Computed values

* K₇Ba₅Cu₇O₁₂ (Cm), temperature: 450: HSE06 lattice thermal conductivity along c at 450 K by the Boltzmann equation in HSE06 1.09 W/(m K)